Computed values

compound	space group	system	method	remark	result
α-quartz SiO2(10-10) with 7.6 vicinal silanols per nm²	-	ordered monolayer of the silanetriol C6H8O3Si (O-H* + R-Si(OH)3 → O-Si(OH)2R* + H2O, R = phenyl), coverage 3.82 molecules nm⁻², 2 per surface cell	r2SCAN+rVV10 on rev-vdW-DF2 geometries	not checked against measurements; the silanes aren't cross-linked	grafting energy per molecule from the vapour onto the ungrafted surface (favourable when negative) -0.78 eV
reaction HiPr-amd* → iPr-amd* + H* on Al/Cu-terminated η2-CuAl(001) (axes b < c < a)	-	HiPr-amd: N,N'-diisopropylacetamidine, iPr-amd: N,N'-diisopropylacetamidinate	harmonic transition-state theory on rev-vdW-DF2	this method missed its lab check on barriers; the barrier may be far too high, as the path may not begin at the reactant's lowest pose	log10(k_1/s⁻¹), forward step, T = 200 °C 5.5; log10(k_1/s⁻¹), forward step, T = 300 °C 7.1; log10(k_1/s⁻¹), forward step, T = 400 °C 8.2; log10 of the reverse rate coefficient in s⁻¹ per surface site at 300 °C, for unit coverages of the reacting species 1.3; log10 of the fraction of gas-phase collisions with the surface that lead to reaction at 300 °C 0.0
Cu	Fm-3m	Al-W pair (Al on Cu's site and W on Cu's site), 108-site supercell, 3.55 Å apart, on lattice sites 3.57 Å apart, sharing 4 host neighbours	r2SCAN	-	relaxation volume change ΔV_rel on pairing 0.1 Å3; maximum host-atom displacement 0.06 Å; QTAIM atomic charge q(Al) 1.77 e; minimum Al-Cu distance 2.54 Å; distance of the aluminum atom from its nominal lattice position 0.01 Å; QTAIM atomic charge q(W) 0.56 e
alpha-Al2O3	R-3c	La on Al's site next to Zr on Al's site, charge -1, spin 1, about C1 symmetry, nucleus: Zr with 6 O at 2.08 to 2.24 Å, part of the defect and with the most spin	HSE06	hardly checked against measurements for such a metal; much of the isotropic part may be the PAW potential's error; the isotropic part is numerically unsure by about 3 MHz; the orbital term is left out, and may be large; the isotropic part lacks core polarization	A(⁹¹Zr) principal value (smallest in magnitude) 28.9 MHz; ⁹¹Zr hyperfine interaction tensor eigenvalue of second-largest magnitude 63.5 MHz; largest-magnitude principal value of the ⁹¹Zr hyperfine tensor 68.4 MHz
the reaction Al(N(CH3)2)2* + CuCl* → Al(N(CH3)2)2Cl* + Cu* on Al/Cu-terminated θ-CuAl2(101)	-	-	r2SCAN+rVV10//rev-vdW-DF2	this method puts whole depositions too far uphill	reaction energy with each species adsorbed separately -0.64 eV
sinoite (Si2N2O)	-	substitutional carbon impurity at the nitrogen site neighboring a nitrogen-on-oxygen antisite defect, lowest-energy configuration for each charge state	r2SCAN	the supercell may bias an open shell's anisotropy; not checked against measurements	dΔE_f/dε for (001) in-plane biaxial strain (positive in tension), q = -1, ε_F = 0 at the VBM -148 meV/%; first derivative of the defect formation energy with respect to tensile strain, [100] uniaxial stress, q = -1, Fermi level pinned at the top of the valence band -81 meV/%
CaF2	Fm-3m	O on F's site next to interstitial F, in its lowest form at each charge	r2SCAN	the spin is unsure; not checked against measurements	relaxation volume of the defect with charge 0 8.7 Å3; formation energy sensitivity to equibiaxial tensile strain in the (001) plane for the defect with charge 0, ∂E_form/∂ε -70 meV/%; minimum ∂E_form/∂ε over orientations, uniaxial tension along [110] with lateral relaxation, charge state 0 -32 meV/%; strain derivative of the defect formation energy for uniaxial stress along [110] (tensile strain positive), charge state 0, maximum over defect orientations -5 meV/%
rhombohedral perovskite LaAlO3	-	substitutional cobalt impurity at the aluminum site, spin state with total moment 1 μB for defect charge +1 and 0 μB for defect charge 0	HSE06	-	mass-weighted atomic displacement between the relaxed +1 and 0 charge states 1.43 amu^½ Å; largest atomic displacement between the +1 and 0 charge states 0.05 Å